DFT results

Within r2SCAN, La27Pt17Sn (P1) is found to have a magnetization M of 0.00 μ_B/atom.

ordered W0.875Mo0.125 (R-3m) was studied in r2SCAN, where its shear modulus of elasticity equals 158 GPa and its modulus of elasticity equals 406 GPa.

Within r2SCAN, a (10-11)-oriented Sr3Ga2O6 surface (R-3) (remark: perhaps lowered by a distortion) is found to have a surface energy per unit area of 1.00 J m⁻².

The (0001) surface of hcp Ru (P63/mmc) (sites: 2) was studied in the study of adsorption in the RPA (on RPBE's orbitals and structures), where its ΔE_RPA(top − best non-top site) for CO equals -0.18 eV.

a (103)-oriented Ca5Zn3 surface (I4/mcm) was studied in r2SCAN, where its surface energy per unit area equals 0.66 J m⁻².

Within r2SCAN+rVV10, Fe6ZnInN2 (Fm-3m) is found to have a density ρ of 8.02 g/cm^3, an energy relative to the most stable decomposition products of 52 meV/atom, a cohesive energy per atom of 4.39 eV atom⁻¹ and an electronic DOS g(E_F) of 0.74 per eV per atom.

a (111)-oriented Zr3As surface (P42/n) was studied in r2SCAN+rVV10, where its surface energy per unit area equals 1.98 J m⁻².

Within HSE06, BaAl4Se7 (Pmn21) is found to have a calculated lowest direct bandgap of 3.54 eV and a calculated electronic band gap E_g with SOC included of 3.39 eV.

Within r2SCAN, Sc2Ta3Ge4 (Pnma) is found to have a magnetization M of 0.00 μ_B/atom.

MgCdTeSe (R3m) was studied in HSEsol, where its calculated lowest direct bandgap equals 1.78 eV, its calculated electronic band gap E_g with SOC included equals 1.48 eV, its density ρ equals 4.75 g/cm^3 and its energy relative to the most stable decomposition products equals 71 meV/atom.

Within RPBE, a (121)-oriented Pd6Ag5Sn surface (P2/m) is found to have a surface energy per unit area of 0.81 J m⁻².

Within r2SCAN, ScIrAl (Pnma) is found to have a density ρ of 8.59 g/cm^3, an energy relative to the most stable decomposition products of 21 meV/atom, a cohesive energy per atom of 5.95 eV atom⁻¹ and an electronic DOS g(E_F) of 0.54 per eV per atom.